DFT results

Zr at the In position in rhombohedral ZnInGaO4 in No. 160 (ordered structure, charge state +1, phonon-carrier scattering neglected, defect concentration 1×10²⁰ cm⁻³, directionally averaged) was studied in r2SCAN + T-matrix and Boltzmann transport (remark: this method missed its lab check on dopants that give free carriers; the defect's scattering is probably a little low; the change in the bonds probably reaches beyond the atoms calculated; the real, disordered material conducts heat much less well; probably a little high, from the phonon mesh), where its suppression of the phonon thermal conductivity at 300 K equals 5.0 % and its additional thermal resistivity at 300 K equals 2.1 m K/kW.
Within r2SCAN + T-matrix and Boltzmann transport, interstitial Pt in diamond cubic Si in Fd-3m (neutral, 1e20 defects/cm³) (remark: this method missed its lab check; rough, as an atom is too loosely held to be harmonic) is found to have a suppression of the phonon thermal conductivity at 300 K of 69 % and an additional thermal resistivity at 300 K of 14 m K/kW.
Within r2SCAN + T-matrix and Boltzmann transport, Y at the C position in 4H-SiC (4H lattice with 1·10²⁰ cm⁻³ Y_C(k) centers, off-site geometry, +2 charge state, 1 unpaired electron each, ignoring phonon scattering by electrons and holes, average over x, y and z) (remark: this method missed its lab check on dopants that give free carriers; the defect's scattering is probably a little low; leaves out scattering by the defect's spin or reorientation) is found to have a suppression of the phonon thermal conductivity at 300 K of 74 % and an additional thermal resistivity at 300 K of 6.6 m K/kW.
F at an interstitial site in bromellite (BeO) (charge state -1, free-carrier scattering neglected, defect concentration 1 × 10²⁰ cm⁻³, directionally averaged) was studied in r2SCAN + T-matrix and Boltzmann transport (remark: this method missed its lab check on dopants that give free carriers; the defect's scattering is probably a little low), where its suppression of the phonon thermal conductivity at 300 K equals 60 % and its additional thermal resistivity at 300 K equals 4.3 m K/kW.